Computed values

PBE0-D3(BJ) gives the gas-phase reaction Ru(EtCp)Et(CO)2 + NH3 → RuEt(NH2)(CO)2 + EtCpH (remark: not checked against measurements; the saddle lies below the separated products; the barrier from the reactants' complex may be much higher) a one-step activation enthalpy at 298 K relative to the separated reactants of 135.2 kJ mol⁻¹ and a ΔS^‡ of the elementary step at 298 K and 1 bar, vs. separated reactants of -160 J/(mol K).
ωB97M-V//ωB97X-D3(BJ) gives the gas-phase reaction CH3CH2SH + Si(OCH3)(OSiH3)3 → CH3OH + Si(OSiH3)3(SCH2CH3) (second reactant: a molecular model of a methoxy group; surface modeled: silica) (remark: not checked against measurements) a singlet TS enthalpy relative to isolated reactants (T = 298 K) of 120.1 kJ mol⁻¹.
PBE0-D3(BJ)//ωB97X-D3(BJ) predicts that the reaction of SiHCl₃ with HCOOH to form SiHCl₂OCHO and HCl in the gas phase (remark: the same calculation in ωB97M-V missed its lab check on activation energies) has a singlet TS enthalpy relative to isolated reactants (T = 298 K) of 58.0 kJ mol⁻¹.
ωB97M-V//PBE0-D3(BJ) predicts that the gas-phase reaction Ni(dmap)2 + H2 → NiH(dmap) + Hdmap (dmap: 1-dimethylamino-2-propoxo) (remark: not checked against measurements; the saddle lies below the separated products; unsure, as CCSD(T) disagrees; a ground state's spin is unsure; spin-contaminated; the products need a change of spin; oxidative addition wasn't searched) has a one-step activation enthalpy at 298 K relative to the separated reactants of 127.8 kJ mol⁻¹, a one-step Gibbs activation energy at 298 K and 1 bar with respect to the free reactants of 160 kJ mol⁻¹, a one-step Gibbs activation energy at 500 K and 1 bar with respect to the free reactants of 184 kJ mol⁻¹ and a one-step Gibbs activation energy at 700 K and 1 bar with respect to the free reactants of 208 kJ mol⁻¹.